Calculated properties

1. thermal ALD of Ni2Al3 on Al-terminated Ni2Al3(10-11) from Ni(acac)2, then AlH(CH3)2, doses: 10 Pa for 2 s then 100 Pa for 10 s, with 5 s purges, acac: acetylacetonate: a mean-field microkinetic model on RPBE//rev-vdW-DF2 (worse than guessing on published processes) (remark: this model missed its lab check; the precursor already loosens a ligand as it lands; the model has no sink for the precursor's carbon, so any that stays limits growth; the cycles deposit an excess of the co-reactant's metal, with solid C favoured; the co-reactant alone keeps depositing its own metal; not yet steady) net Al growth per cycle (400 °C) 5900 atoms/nm², net Ni growth per cycle (400 °C) 0.00 atoms/nm²
2. thermal atomic layer deposition of NiAl from Ni(CO)₄, followed by AlI₃ and then H₂, on the Al-terminated NiAl(100) surface, doses: 10 Pa for 2 s then 100 Pa for 10 s then 100 Pa for 10 s, with 5 s purges: a mean-field microkinetic model on r2SCAN+rVV10//rev-vdW-DF2 (worse than guessing on published processes) (remark: this model missed its lab check; growth from the precursor alone may be false; the model has no sink for the precursor's carbon, so any that stays limits growth; saturation is unsure, as dense layers rebuild the surface; no growth of NiAl, with solid C favoured; that may be false, as this functional puts deposition too far uphill) net Al growth per cycle (100 °C) 0.0070 atoms/nm², net Ni growth per cycle (100 °C) 0.0088 atoms/nm²